{"compound": "hexagonal silver nickel oxide", "space_group": "#194", "system": "neutral Ni vacancy (V_Ni), 32 atoms per supercell", "method": "DFT (PBEsol)", "N(E) within ~0.4 eV of E_F [states/eV per atom]": 0.500, "spin polarization P close to the Fermi level [%]": 23.48, "total spin moment per cell [μB]": 2.542, "largest atomic spin magnetic moment [μB]": 0.703}
{"compound": "Ti5Co2", "space_group": "#15", "method": "r2SCAN meta-GGA", "remark": "doubtful: the average over energy may be far from the value at the Fermi level itself, and can even change the other way", "N(E) within ~0.4 eV of E_F [states/eV per atom]": 0.871}
{"compound": "Mo3SnS4Se4", "space_group": "#156", "system": "P dopant on a S site (P_S) (site 2 of 4), 1 in every 12 substituted", "method": "HSE06 hybrid DFT", "N(E) within ~0.4 eV of E_F [states/eV per atom]": 0.136}
{"compound": "ordered CoNiGe0.5Si1.5", "space_group": "#6", "system": "neutral Si antisite on the Ge site (Si_Ge), 32 atoms per supercell", "method": "HSE06 hybrid DFT", "N(E) within ~0.4 eV of E_F [states/eV per atom]": 0.197}
{"compound": "LuB2C", "space_group": "#55", "system": "Ge dopant on a C site (Ge_C), 1 in every 8 substituted", "method": "r2SCAN meta-GGA", "N(E) within ~0.4 eV of E_F [states/eV per atom]": 0.173}
{"compound": "Ag3Zn2Al6", "space_group": "R-3m", "system": "Sn substituting for Al (next to 9 Al and 3 Zn), 1 in 24", "method": "BEEF-vdW", "N(E) within ~0.4 eV of E_F [states/eV per atom]": 0.332}
{"compound": "Hf2ZrPt3Al3", "space_group": "#38", "method": "rev-vdW-DF2", "remark": "doubtful: the cells may differ in a second way, such as a distortion that only some of them made, so their differences needn't come from the stated change", "N(E) within ~0.4 eV of E_F [states/eV per atom]": 0.592}
{"compound": "CoSi4", "space_group": "#152", "system": "neutral Co vacancy (V_Co), 30 atoms per supercell", "method": "HSE06 hybrid DFT", "remark": "doubtful: the average over energy may be far from the value at the Fermi level itself, and can even change the other way", "N(E) within ~0.4 eV of E_F [states/eV per atom]": 0.218}
{"compound": "A15 Ti3Ir", "system": "Re dopant on a Ti site (Re_Ti), 1 in every 24 substituted", "method": "DFT (PBEsol)", "N(E) within ~0.4 eV of E_F [states/eV per atom]": 1.210}
{"compound": "Y4Cd4AlGa3", "space_group": "Imm2", "method": "r2SCAN meta-GGA", "N(E) within ~0.4 eV of E_F [states/eV per atom]": 0.509}
{"compound": "Ba2FeNbO6", "space_group": "P4/mmm", "system": "neutral Fe-on-Nb antisite, 40-atom cell", "method": "DFT (PBEsol)", "remark": "not the ground state", "N(E) within ~0.4 eV of E_F [states/eV per atom]": 0.236, "spin polarization P close to the Fermi level [%]": -55.32, "total spin moment per cell [μB]": 18.74, "largest atomic spin magnetic moment [μB]": 3.525}
{"compound": "Sc2VInN", "space_group": "#123", "system": "neutral N vacancy (Vac_N), 30 atoms per supercell", "method": "r2SCAN meta-GGA", "N(E) within ~0.4 eV of E_F [states/eV per atom]": 0.525, "spin polarization P close to the Fermi level [%]": 11.57, "total spin moment per cell [μB]": 15.72, "largest atomic spin magnetic moment [μB]": 2.056}
{"compound": "A-site-ordered perovskite YFe4Cu3O12", "system": "Ir dopant on a Fe site (Ir_Fe), 1 in every 8 substituted", "method": "vdW-DF2", "N(E) within ~0.4 eV of E_F [states/eV per atom]": 0.595, "spin polarization P close to the Fermi level [%]": -34.49, "total spin moment per cell [μB]": 7.843, "largest atomic spin magnetic moment [μB]": 1.162}
{"compound": "La2Co3NiSi4", "space_group": "#115", "method": "BEEF-vdW", "N(E) within ~0.4 eV of E_F [states/eV per atom]": 0.765, "spin polarization P close to the Fermi level [%]": 7.38, "largest atomic spin magnetic moment [μB]": 0.800}
{"compound": "Mg2Pd3Sn2", "space_group": "R3m", "system": "neutral Sn vacancy (11-fold site), 28-atom cell", "method": "mBEEF", "N(E) within ~0.4 eV of E_F [states/eV per atom]": 0.320}
{"compound": "PtPdGe2", "space_group": "#31", "method": "LAK", "N(E) within ~0.4 eV of E_F [states/eV per atom]": 0.260}